{"formula": "c-boron nitride", "case": "Mg in an interstitial position", "xc": "r²SCAN", "remark": "a lower state may be missing", "unpaired electrons (charge +2)": 0.0, "unpaired electrons (charge +1)": 1, "unpaired electrons (charge 0)": 0.0, "local moment on the Mg atom (charge +1, in its PAW sphere) [μB]": 0.02}
{"formula": "monoclinic hafnium(IV) oxide", "case": "substitutional B on the Hf site, charge 0, spin 1/2, about C1 symmetry, nucleus: O with 3 Hf at 2.11 to 2.23 Å and 1 O at 2.19 Å, with the most spin", "xc": "PBEsol on HSE06 geometries", "isotropic ¹⁷O hyperfine coupling a [MHz]": -20.2, "axial ¹⁷O hyperfine coupling b (A∥ = a + 2b) [MHz]": -82.7, "quadrupole coupling eQVzz/h of ¹⁷O [MHz]": -7.88, "net spin on the atom (in its Voronoi cell) [electrons]": 0.537}
{"formula": "aqueous [In(C2H4NO2)2(H2O)2]⁺", "case": "octahedral, singlet, ligand bound by 2 amine N and 2 carboxyl O; ligand, in any protonation state: glycinate", "xc": "ωB97M-V/SMD//B3LYP-D4 with no outer waters", "HOMO energy [eV]": -10.233, "LUMO energy (may be a diffuse state) [eV]": 0.223, "continuum solvation energy [kJ/mol]": -498.0, "dipole moment (about the center of mass) [D]": 21.74}
{"formula": "3C-carborundum", "sg": "F-43m", "case": "substitutional Ga on the C site, charge state +2, 3 unpaired electrons, free-carrier scattering neglected", "xc": "HSE06 (partly with r²SCAN force constants) + T-matrix and Boltzmann transport", "remark": "the same calculation in r2SCAN missed its lab check on dopants that give free carriers; the defect's scattering is probably a little low; leaves out scattering by the defect's spin or reorientation; may not be converged in the phonon mesh; from a small supercell, whose images affect the defect strongly", "lattice thermal conductivity at 300 K (1e17 defects/cm³) [W/(m K)]": 536, "lattice thermal conductivity at 300 K (1e18 defects/cm³) [W/(m K)]": 509, "lattice thermal conductivity at 300 K (1e19 defects/cm³) [W/(m K)]": 405, "lattice thermal conductivity at 300 K (1e20 defects/cm³) [W/(m K)]": 210}
{"formula": "isolated Cu adatom on H-covered Si(111) (H bound 1:1 to the top-layer Si atoms)", "case": "no reaction with the surface", "xc": "rev-vdW-DF2", "remark": "the same calculation in r2SCAN+rVV10 missed its lab check; an atom lies within the surface", "binding energy against the free atom (positive if bound) [eV]": 1.67}
{"formula": "SiO2 with an underlying Si3N4 layer", "case": "O atom (bonded to 2 Si at 1.67 Å and 1 Na at 2.37 Å; bonded to the added Na; 4.3 Å into the amorphous SiO2 from the interface) at interstitial Na (charge +1; 2.9 Å into the amorphous SiO2 from the interface) in a stack", "xc": "r²SCAN ΔSCF on HSE06 geometries", "remark": "atoms' shifts narrowly missed their lab check; one small model of the interface", "core-level O 1s binding-energy shift (relative to the same atom without the defect) [eV]": 1.09}
{"formula": "Er-doped polar orthorhombic HfO2 (Pca2₁) with Er on 6.25% of cation sites and charge-compensating vacancies on 1.56% of O sites", "case": "(001) film, equibiaxial strain +2%, one SQS realization, cell contents Hf30Er2O63", "xc": "r²SCAN+rVV10", "mean Bader charge of Er [e]": 2.21, "mean Bader charge of Hf [e]": 2.73, "mean Bader charge of O [e]": -1.37}
{"formula": "aqueous Ge-Sn scission with OH⁻ as the etching species (GeH2(OH)-SnH3 cluster for GeSn)", "case": "reactants plus 3 explicit H2O, etchant conc. 1 M, direct non-adduct route", "xc": "PBE0-D3(BJ)/SMD//B3LYP-D4", "remark": "this method missed its lab check", "Gibbs energy barrier at 25 °C (largest rise from the reactants or any minimum reached first) [kJ/mol]": 76.8, "log10 of the Eyring rate per bond in s⁻¹ (25 °C, 1 mol/L of etchant)": -0.7}
{"formula": "low-density amorphous InGaZnO4 (5.53 g/cm³)", "case": "O atom (bonded to 4 Zn; 3.17 Å from the defect) at an O vacancy holding two H (charge +2; as one H on metal and a hydroxyl; the missing O was bonded to 4 In; nearest metals In at 2.3 Å, In at 2.3 Å, In at 2.3 Å, In at 2.6 Å and Ga at 3.6 Å)", "xc": "r²SCAN", "remark": "such values missed their lab check; a learned potential made the glass; the sign means little, as η is near 1", "quadrupole coupling C_Q of ¹⁷O [MHz]": -2.24, "field-gradient asymmetry η": 0.94}
{"formula": "methyl-modified amorphous SiO2 (SiOCH surrogate, 2.8 Si-CH3 and 1.4 OH groups/nm²) with O-H* converted to O-MoCl4* by MoCl5 through HCl elimination", "case": "H2 adsorbed, in-plane cell area 1.45 nm²", "xc": "r²SCAN+rVV10", "remark": "one patch of a glass that a learned potential made; the reference surface relaxed to a lower form; the slab may have a lower form", "shortest distance from the molecule's H to the surface's Cl [Å]": 3.24, "net Bader charge of the adsorbed molecule [e]": 0.00}
{"formula": "AlN (aluminium nitride)", "case": "substitutional Co on the Al site, q = -1, spin state 2S = 3", "xc": "r²SCAN + T-matrix", "remark": "not checked against measurements; the defect's scattering is probably a little low; a weak resonance can come from the cell's size; leaves out scattering by the defect's spin or reorientation", "resonant phonon-scattering frequency [THz]": 4.9}
{"formula": "monoclinic P21/c ZrO2 with 3.12% cation-site Sr doping and 1.56% of O sites vacant for charge compensation", "case": "+1% biaxial strain relative to the polar phase's (001) plane, lowest-energy orientation for this phase, one Zr31SrO63 SQS cell", "xc": "r²SCAN+rVV10", "mean Bader charge of Sr [e]": 1.59, "mean Bader charge of Zr [e]": 2.68, "mean Bader charge of O [e]": -1.34}
{"formula": "elementary step CH3OH* + * → CH3* + OH* on Si-terminated TaSi2(10-12)", "xc": "r²SCAN+rVV10//rev-vdW-DF2", "remark": "not checked against measurements", "reaction energy (each species adsorbed separately) [eV]": -1.95}
{"formula": "H3PO4-mediated Si–N bond cleavage in the Si(NH2)3-NHSiF3 cluster model of SiN_x in water", "case": "3 additional explicit water molecules, 1 M etchant, associative mechanism", "xc": "ωB97M-V/C-PCM//B3LYP-D4", "remark": "this method missed its lab check", "Gibbs energy of the third intermediate relative to the separated reactants (adduct, 25 °C) [kJ/mol]": 7.1, "Gibbs energy of the fourth transition state relative to the separated reactants (Si-N breaks, 25 °C) [kJ/mol]": 2.7, "Gibbs energy of the product complex relative to the separated reactants (25 °C) [kJ/mol]": -46.9}
{"formula": "monoclinic zirconium(IV) oxide", "sg": "P21/c", "case": "substitutional La on the Zr site, charge +1, spin 1, about C1 symmetry, nucleus: Zr with 7 O at 2.01 to 2.35 Å, 2.13 Å from the atom with the most spin", "xc": "HSE06", "remark": "a lower, rearranged state exists; the isotropic part is numerically unsure by about 3 MHz; the isotropic part lacks core polarization", "isotropic ⁹¹Zr hyperfine coupling a [MHz]": 7.62}
{"formula": "the second transition state in the aqueous cleavage of the Si-Si bond of Si(OH)3-SiH2OH (a cluster model of silicon) by OH⁻", "case": "3 further explicit waters, etchant at 1 mol/L, associative path; at this point: Si-Si breaks", "xc": "ωB97M-V/SMD//B3LYP-D4", "Si-Si Wiberg bond order (bond to the leaving group)": 0.40, "intrinsic atomic orbital charge on the central Si [e]": 1.76, "intrinsic atomic orbital charge on the leaving Si [e]": 0.30}
{"formula": "free pair of neutral iron and iodine atoms", "case": "lowest state found, impact parameter b = 0, vs. Ecm", "xc": "scalar-relativistic ωB97M-V", "remark": "not checked against measurements", "distance of closest approach (at 1 eV) [Å]": 1.877, "distance of closest approach (at 3 eV) [Å]": 1.789, "distance of closest approach (at 10 eV) [Å]": 1.611, "distance of closest approach (at 30 eV) [Å]": 1.388, "distance of closest approach (at 100 eV) [Å]": 1.110, "distance of closest approach (at 300 eV) [Å]": 0.867}
{"formula": "Ta2C (ditantalum carbide)", "sg": "P-3m1", "case": "vacancy-assisted Cu migration, occupying the Ta lattice site, associated with a missing Ta atom", "xc": "RPBE on r²SCAN geometries", "remark": "not checked against measurements", "solute-vacancy binding energy (positive if they attract) [eV]": 0.89}
{"formula": "AlCl3 on unpassivated, bare Ni(111)", "case": "adsorbed without dissociation, 1.20/nm²", "xc": "r²SCAN+rVV10", "remark": "this method missed its lab check; at best metastable, as a reacted form is lower in r2SCAN+rVV10", "adsorption energy (against half a free Al2Cl6 molecule) [eV]": -1.50}
{"formula": "the gas-phase dissociation SiBrI2⁻ → SiI2⁻ + Br", "xc": "ωB97M-V//ωB97X-D3(BJ)", "remark": "not checked against measurements", "dissociation energy at 0 K [eV]": 3.72}
{"formula": "zinc-blende ZnS", "sg": "F-43m", "case": "Na on Zn's site next to interstitial H, charge 0, C3v symmetry", "xc": "PBEsol at r²SCAN's lattice", "bond length H-S (at the defect, 64-site cell, one k-point) [Å]": 1.367, "mean distance from Na to 3 S neighbours (for the defect's Na, 64-site cell, one k-point) [Å]": 2.527}
{"formula": "substitutional Cl at the O site in an amorphous HfO2 stack between Ti3AlC(001) electrodes", "case": "1.9 Å from the terminating plane of the electrode at interface 1, local bonding 1 Al + 2 Hf, density per area 7.2×10¹³ cm⁻²", "xc": "HSE06", "remark": "one site in one model; includes a wider rearrangement of the stack; run without spin; only its sign was checked against measurements", "shift of the electron barrier (positive if the effective work function rises) [eV]": -0.04}
{"formula": "gas-phase dissociation Ir(MeCp)(CO) → Ir(CO) + MeCp", "xc": "B2GP-PLYP-D3(BJ)//ωB97X-D3(BJ)", "remark": "not checked against measurements; a ground state's spin is unsure", "bond dissociation energy at 0 K [eV]": 3.27}
{"formula": "the gas-phase dissociative ionization e⁻ + CuF(vtms) → CuF⁺ + SiMe3(vinyl) + 2 e⁻", "case": "vtms: vinyltrimethylsilane", "xc": "B2GP-PLYP-D3(BJ)//ωB97X-D3(BJ)", "remark": "not checked against measurements", "thermochemical threshold energy at 0 K [eV]": 13.10}
{"formula": "neutral complex [CrO(O2)2(H2O)] in water", "case": "roughly pentagonal pyramidal, singlet, ligand bound by 4 O; ligand, in any protonation state: peroxide", "xc": "ωB97M-V/SMD//B3LYP-D4 with no outer waters", "intrinsic atomic orbital charge on Cr [e]": 1.39, "mean intrinsic atomic orbital charge per O2 ligand [e]": -0.65, "intrinsic atomic orbital charge on the water ligand [e]": 0.23, "intrinsic atomic orbital charge on the oxo ligand [e]": -0.33, "intrinsic atomic orbital charge on the most positive H [e]": 0.455}
{"formula": "Ta3Be2", "sg": "P4/mbm", "case": "r2SCAN-optimized geometry", "xc": "PBEsol", "mean Fermi velocity [×10⁵ m/s]": 4.00}
{"formula": "Si at the Σ3 (110) twist grain boundary in bcc Mo", "case": "one solute atom per 0.84 nm²", "xc": "RPBE", "remark": "the same calculation in r2SCAN missed its lab check", "segregation energy from a substitutional site in bulk Mo (negative if bound) (most stable site) [eV]": -0.13}
{"formula": "unsupported 6-cation-layer (111) slab cleaved from ferroelectric o-Hf0.5Zr0.5O2 (Pca21)", "case": "2 OH⁻ attached to the positive polar surface and 2 H⁺ to the negative one per 91 Å², 1×2 in-plane supercell, polar c axis, Hf planes alternating with Zr planes", "xc": "LDA on r²SCAN+rVV10 geometries", "remark": "not checked against measurements; sensitive to the arrangement of H", "vacuum level at the polarization's positive face minus that at its negative face [eV]": 0.58}
{"formula": "w-Al0.67Sc0.33N:In with In at 8.33% of cation sites", "case": "stress-free, Al28Sc16In4N48 SQS supercell, one configuration, monodomain", "xc": "r²SCAN+rVV10", "remark": "not checked against measurements", "elastic constant C11 [GPa]": 296, "elastic constant C12 [GPa]": 147, "elastic constant C13 [GPa]": 131, "elastic constant C33 [GPa]": 211, "elastic constant C44 [GPa]": 94}
{"formula": "perovskite SrTiO3/BaTiO3 (001) superlattice", "case": "3 and 1 cation planes in turn, stress-free, space group Pc, pseudocubic axes a ≤ b", "xc": "PBEsol", "remark": "the same calculation in r2SCAN+rVV10 missed its lab check; the cell is polar, so this may be a frozen ferroelectric's response; omits the quantum motion that keeps real SrTiO3 non-polar", "soft-mode frequency along a [cm-1]": 95, "soft-mode frequency along b [cm-1]": 95, "soft-mode frequency along c [cm-1]": 35, "soft-mode share of the ionic permittivity along a": 0.26, "soft-mode share of the ionic permittivity along b": 0.26, "soft-mode share of the ionic permittivity along c": 0.13}
{"formula": "gas-phase dissociative ionization e⁻ + Sn(O)Me2 → Sn(O)Me⁺ (rearranged) + CH3 + 2 e⁻", "xc": "ωB97M-V//ωB97X-D3(BJ)", "remark": "not checked against measurements", "thermochemical threshold energy at 0 K [eV]": 7.57}
{"formula": "H_i in a-In-Ga-Zn-O (In:Ga:Zn = 5:1:6)", "case": "mean of the values at the individual sites", "xc": "HISS", "remark": "a learned potential made the glass; not checked against measurements; some of its traps are shallow in r2SCAN, and may ionise in a larger cell", "energy as a hydroxyl beside two trapped electrons less that as a hydride (charge -1) [eV]": -0.35}